Computed values

Calculations on an I_Te center (next to 2 In, 1 La and 3 Sr) in InLaSr2Te4 (P2/m, #10) (1 in every 16 substituted) with HSE (remark: doubtful: it includes the strain energy of another functional's geometry) yield a substitution energy of 0.21 eV.
With PET-MAD-S 1.6 (machine-learned potential), we obtain for SrAu6Si (R-3m) an atomic volume of 21.7 A^3/atom.
Calculations on Rb2CuAuBr6 (I4/mmm) with LDA yield an electron band mass of 0.44 m0.
Calculations on a Br_S center (site 1 of 3) in wurtz-stannite CdCu2S4Sn (1 in every 16 substituted) with r²SCAN yield a calculated maximum bandgap in the neighbourhood of the Fermi energy of 0.585 eV and a calculated energy gap between occupied and unoccupied states of 0.000 eV. In the lab, undoped CdCu2S4Sn (tetragonal, I-42m) shows a band gap of 1.39 eV.
With GGA-PBEsol, we obtain for the (11-20) surface plane of AuBa2P (R-3m, #166) (18.5 Å thick layer) an ionization energy of 3.27 eV.
Calculations on Bi2S2Sb2Se3Te (Cm, #8) with rev-vdW-DF2 yield an E_f of -0.30 eV atom⁻¹.
With r²SCAN, we obtain for Ba3ScTi2O9 (P-3m1) a density of states within about 0.4 eV of the Fermi energy of 0.436 states/eV per atom, a spin polarization P close to the Fermi level of -45.03 % and a highest spin magnetic moment among all atomic sites of 0.201 μB.
Calculations on the (010) surface of Y6CSe3S2 (C2/m) (11.6 Å film) with r²SCAN yield a density of states within about 0.2 eV of the Fermi energy of 0.581 states/eV per atom.
With GGA-PBEsol, we obtain for a V_Al⁰ center (site 2 of 2) in Al2In2N5Sc (Cm, #8) (30-atom supercell, referenced to the pure elements) (remark: doubtful) a formation energy E_f of 7.05 eV.
Calculations on the (10-10) surface plane of C3HfNb2 (P-3m1, #164) (11.0 Å thick layer) with LDA yield a density of states within about 0.2 eV of the Fermi energy of 0.288 states/eV per atom.
With vdW-DF2, we obtain for GaIn3Te4 (Cmmm, #65) a density of states within about 0.4 eV of the Fermi energy of 0.433 states/eV per atom.
Calculations on the (010) surface plane of Al2GaP2Sb (Cm, #8) (8.0 Å thick layer) with GGA-PBEsol yield an electron affinity (EA) of 4.30 eV.
Calculations on CsRbNa4Ag6P4 (P2/m) with LDA (remark: doubtful: it includes the strain energy of another functional's geometry) yield an excess enthalpy over a mechanical mixture of R-3m RbNa2Ag3P2 and R-3m CsNa2Ag3P2 of 0.752 meV/atom.
With GGA-PBEsol, we obtain for an O_i⁰ center in Bi3Pd12Zr (P4/mmm, #123) (supercell of 32 atoms) a density of states within about 0.4 eV of the Fermi energy of 0.499 states/eV per atom.
Calculations on the (110) surface plane of MgPdPtZr (F-43m, #216) (9.2 Å thick layer) with r²SCAN (remark: doubtful) yield a density of states within about 0.2 eV of the Fermi energy of 0.609 states/eV per atom.
With GGA-PBEsol, we obtain for the (001) surface plane of CrPd4 (I4/m, #87) (7.7 Å thick layer) (remark: not the ground state) a vacuum work function of 4.93 eV.
With GGA-PBEsol, we obtain for a V_Ni⁰ center in MoNiP2Sr (I-4m2, #119) (25-atom supercell, referenced to the pure elements) a formation energy E_f of 1.78 eV.
Calculations on CdGeMg4S4Te2 (Cm, #8) with r²SCAN yield an average distance between Cd and its 6 nearest neighbours of 2.862 Å and an average distance between Ge and its 6 nearest neighbours of 2.892 Å.
With LDA, we obtain for a (100) film of Cd3Zn2S5 (about 8 Å thick ({110} on the underlying cubic axes), with Te for the outermost S) a calculated E_gap of 1.10 eV.
With GGA-PBEsol, we obtain for the (110) surface plane of Au3Ni (P4/mmm, #123) (4.1 Å thick layer) a surface energy γ of 1.45 J/m².
Calculations on a Zn_Al center in Al4Co3Pt (P4/mmm, #123) (1 in every 16 substituted) with BEEF-vdW yield a density of states within about 0.4 eV of the Fermi energy of 0.491 states/eV per atom.
With HSE, we obtain for Li2MgO4Ti (I-4m2, #119) a calculated maximum bandgap in the neighbourhood of the Fermi energy of 3.476 eV and a calculated energy gap between occupied and unoccupied states of 3.476 eV.
With HSEsol, we obtain for the (100) surface of In2GaP2As (I-4m2) (6.1 Å film) an electron affinity (EA) of 4.62 eV.
Calculations on Ag substituting for Pt in TiIrPt2 (P4/mmm) (1 in 16) with r2SCAN+rVV10 yield a density of states within about 0.4 eV of the Fermi energy of 0.467 states/eV per atom.